DFT results

Task: estimate the HSE06@PBE result for a (1 0 0)-oriented tetragonal HfO2 surface (t_film = 7.2 Å).
Answer: conduction band minimum below the vacuum level 1.54 eV
Experiment gives HfO2 (phase not stated) an electron affinity of 2.5 eV.

Q: What does TPSS give for tin on the aluminum site in tetragonal AlNaSi in P4/nmm (1 out of 8)?
A: The density of states within about 0.4 eV of the Fermi energy is 0.157 states/eV per atom.

Q: What does RPBE give for the (001) surface of pyrite-type PtBi2 in Pa-3 (13.4 Å film)?
A: The work function is 3.66 eV.

Task: estimate the LDA result for a (0 0 1)-oriented B1 AlN surface (t_film = 16.2 Å) (remark: doubtful: it includes the strain energy of another functional's geometry).
Answer: surface energy σ 1.74 J/m2

Q: What does r²SCAN give for a neutral vacancy on the tellurium sublattice (site 2 of 3) in a sheet of ordered Sb2S1.5Te1.5 (20-atom host supercell) (remark: doubtful)?
A: The computed largest eigenvalue gap in the neighborhood of the Fermi level is 0.325 eV.

Q: What does GGA-PBEsol give for Cl substituting for O in TiO2-II in Pbcn (1 in 16)?
A: The net spin magnetization integrated over the cell is 0.954 μB and the largest atomic spin magnetic moment is 0.179 μB.

Q: What does GGA-PBEsol give for a neutral Te vacancy in trigonal Te in P3121 (27-atom cell)?
A: The mean radial displacement of the defect's first coordination shell (positive outward) is -0.132 Å and the largest host-atom relaxation distance is 0.178 Å.

Q: What does AM05 give for a (1 0 0)-oriented monoclinic ordered Hf0.5Ti0.5O2 surface in P21 (t_film = 9.7 Å)?
A: The conduction band minimum below the vacuum level is 4.79 eV.